* YRuZn4 (F-43m, no. 216), V_{Y} (q = 0), 24-atom cell: r2SCAN meta-GGA density of electronic states g(E) within roughly 0.4 eV on either side of the Fermi level 0.717 states/eV per atom
* Pd2Ni2AgIn5 (P3m1, no. 156): BEEF-vdW density of electronic states g(E) within roughly 0.4 eV on either side of the Fermi level 0.468 states/eV per atom
* HfTaPd6 (P6_3/mmc, no. 194): r2SCAN meta-GGA density of electronic states g(E) within roughly 0.4 eV on either side of the Fermi level 0.310 states/eV per atom
* LaRuIn5 (P4/mmm, no. 123), In_{Ru} (q = 0), 28-atom cell: HSE06 hybrid DFT density of electronic states g(E) within roughly 0.4 eV on either side of the Fermi level 0.345 states/eV per atom
* Pt5Cu3 (P1, no. 1), Pd_{Pt} (site 4 of 5), 1 in 15: HSE06 hybrid DFT density of electronic states g(E) within roughly 0.4 eV on either side of the Fermi level 0.550 states/eV per atom
* TaMoIr2 (P4/mmm), neutral Ta vacancy, 32-atom cell: DFT (PBEsol) density of electronic states g(E) within roughly 0.4 eV on either side of the Fermi level 0.858 states/eV per atom
* PdAu6Cu (P4/mmm, no. 123), Cu_{i} (q = 0), 32-atom cell: r2SCAN meta-GGA density of electronic states g(E) within roughly 0.4 eV on either side of the Fermi level 0.281 states/eV per atom
* Ir3Ni3GeSi5 (Pmm2, no. 25): r2SCAN meta-GGA density of electronic states g(E) within roughly 0.4 eV on either side of the Fermi level 0.290 states/eV per atom
* ordered Mg1.5Zn1.5La (R3m, no. 160), La_{Mg} (q = 0) (next to 4 La, 4 Mg and 6 Zn), 32-atom cell: HSEsol density of electronic states g(E) within roughly 0.4 eV on either side of the Fermi level 0.402 states/eV per atom
* AsP (R-3m, no. 166): rVV10 density of electronic states g(E) within roughly 0.4 eV on either side of the Fermi level 0.167 states/eV per atom
* hcp Ru (P6_3/mmc, no. 194): r²SCAN+rVV10 density of electronic states g(E) within roughly 0.4 eV on either side of the Fermi level 0.744 states/eV per atom
* Sr3LaPt8 (Cm, no. 8): MGGAC density of electronic states g(E) within roughly 0.4 eV on either side of the Fermi level 0.559 states/eV per atom